Simulation summary

(100)-oriented Co$_2$NiAl$_5$ surface (space group #107), 4.0 Å film by HSE (remark: doubtful: it includes the strain energy of another functional's geometry) → surface energy 1.56 J/m2
Th2Ge, (101) film, about 12 Å thick by HSE → work function 2.94 eV
ScPt3Ga3 (space group R-3), (0001) surface, 11.7 Å film by HSE → theoretical band gap 0.00 eV
Ag$_4$BiSb (space group #216), neutral bismuth on the antimony site, 48-atom cell by AM05 (remark: doubtful) → density of states within about 0.4 eV of the Fermi level 0.399 states/eV per atom
LaZnF$_5$ (space group #15), neutral oxygen at an interstitial site, 28-atom cell, from the pure elements by rev-vdW-DF2 (remark: doubtful: it includes the strain energy of another functional's geometry) → formation energy 2.09 eV
RbKAuP (space group Amm2), neutral Au vacancy, 32-atom cell by GGA-PBEsol (remark: doubtful) → net spin moment of the cell 0.076 μB, largest spin moment on one atom 0.017 μB
Ca$_3$Mg$_4$La (space group #123), neutral lanthanum on the calcium site (site 1 of 2), 32-atom cell by r²SCAN → density of states within about 0.4 eV of the Fermi level 0.882 states/eV per atom
Sr$_3$GaO (space group #221) by GGA-PBEsol → density of states within about 0.4 eV of the Fermi level 0.680 states/eV per atom
Tl$_2$PbHfSe$_4$ (space group #15), neutral lead vacancy defect, 32-atom cell by r²SCAN → mean outward shift of the defect site's first shell of neighbours -0.002 Å, largest shift of a host atom 0.301 Å
Y$_8$GeSe$_3$S$_3$ (space group #166), neutral selenium vacancy defect, 30-atom cell by r²SCAN → density of states within about 0.4 eV of the Fermi level 0.435 states/eV per atom
Ca$_2$Co$_4$Ge$_3$P (space group #99) by r²SCAN → formation energy -0.53 eV/atom
AgLiCdSiSe2S2 (space group P1) by PET-OMAD-S+D3(BJ) (machine-learned potential) → shear modulus (Hill average) 16.00 GPa, Young's modulus (Hill average) 43.58 GPa, highest zone-centre vibration of the computed cell 513.6 cm⁻¹, energy of mixing from AgLiCdSiS4 and AgLiCdSiSe4 in the I-4 structure -0.325 meV/atom, Poisson's ratio (Hill average) 0.362, longitudinal speed of sound in a polycrystal 4.000 km/s
Mg$_4$NiCu$_2$ (space group #166), gold-for-nickel substitution, 1 in 4 by r²SCAN+rVV10 → density of states within about 0.4 eV of the Fermi level 0.342 states/eV per atom
Ti$_2$AlSn (space group #123), neutral carbon at an interstitial site, 32-atom cell by r²SCAN → density of states within about 0.4 eV of the Fermi level 0.662 states/eV per atom
YIrZn (space group Cmcm), Pt substituting for Ir, 1 in 12 by r²SCAN+rVV10 → density of states within about 0.4 eV of the Fermi level 0.452 states/eV per atom
SrScSb (space group #129) by PET-OMat-S (machine-learned potential) → volume 30.6 Å³/atom
TlCrC2O6 (space group R-3) by r²SCAN+rVV10 → largest spin moment on one atom 2.578 μB
V12As3P (space group Fm-3) by r²SCAN → volume 12.8 Å³/atom
BaRh$_2$F$_{12}$ (space group #2), neutral fluorine vacancy defect (site 1 of 6), 30-atom cell by HSE06+D3(BJ) → theoretical gap between filled and empty levels 1.335 eV, net spin moment of the cell 7 μB, largest spin moment on one atom 1.152 μB
(10$\bar{1}$1)-oriented Ni$_2$AuIn$_4$ surface (space group #166), 7.2 Å film by HSE12s → work function 4.01 eV
(100)-oriented ordered Rb$_{0.5}$Li$_{0.5}$Br surface (space group #71), 8.5 Å film by r²SCAN → ionization energy 6.29 eV
(001)-oriented Zr$_2$CuSi$_4$ surface (space group #63), 5.5 Å film by GGA-PBEsol → density of states within about 0.2 eV of the Fermi level 0.572 states/eV per atom
Co2Al5 (space group P63/mmc), Ga substituting for Al (next to 10 Al and 3 Co), 1 in 20 by HSE → density of states within about 0.4 eV of the Fermi level 0.145 states/eV per atom
CsGaP (space group #71), germanium-for-phosphorus substitution, 1 in 10 by r²SCAN → density of states within about 0.4 eV of the Fermi level 0.238 states/eV per atom